Task: estimate the r2SCAN+rVV10 result for the reaction C5H14NSi* → CH2* + C4H12NSi* at a full inhibitor layer of (dimethylamino)trimethylsilane (bound by SiMe3(NMe2) → SiC5H14N* + ½ H2; 1.8 per nm²) on bare Pt(111) surface (cell footprint 1.67 nm²).
Answer: Bader charge of the reacting Si atom at the transition state 2.85 e, Bader charge of the reacting C atom at the transition state -0.82 e and Bader charge of the reacting N atom at the transition state -1.30 e

Q: What does r2SCAN+rVV10 give for the reaction MoF6 → MoF5(Cl)* + F* (in which the surface's Si-Cl bond parts, with what it took from the surface in brackets) on β-Si3N4(0001) slab with surface densities of 6.0 nm⁻² for Cl and 6.0 nm⁻² for NH (cell footprint 1.50 nm²)?
A: The Bader charge of the reacting Si atom at the transition state is 3.16 e, the Bader charge of the reacting Cl atom at the transition state is -0.55 e, the Bader charge of the reacting Mo atom at the transition state is 3.11 e and the Bader charge of the reacting F atom at the transition state is -0.77 e.

Task: estimate the r2SCAN+rVV10 result for the reaction SiH3(NSi2H6) → SiH3* + NSi2H6* at a full inhibitor layer of aniline (bound by aniline → C6H6N* + ½ H2; 5.4 per nm²), less one molecule per cell, on bare Cu(111) surface (cell footprint 1.48 nm²) (remark: the inhibitors move aside, over an unknown barrier).
Answer: Bader charge of the reacting Si atom at the transition state 2.85 e and Bader charge of the reacting N atom at the transition state -2.19 e

Q: What does r2SCAN+rVV10 give for the reaction Si-H* + RuO4 → Si-(RuO4·H)* on α-cristobalite SiO2(101) with 4.9 Si-H per nm² (1.63 nm² cell)?
A: The Bader charge of the reacting Si atom at the transition state is 3.18 e and the Bader charge of the reacting H atom at the transition state is -0.40 e.

Q: What does r2SCAN+rVV10 give for the reaction C8H20NSi* → CH2* + C7H18NSi* at a full inhibitor layer of butyl(dimethylamino)dimethylsilane (bound by SiMe2(nBu)(NMe2) → SiC8H20N* + ½ H2; 2.0 per nm²) on bare W(110) surface (cell footprint 1.48 nm²)?
A: The Bader charge of the reacting Si atom at the transition state is 2.49 e, the Bader charge of the reacting C atom at the transition state is -1.12 e and the Bader charge of the reacting N atom at the transition state is -1.44 e.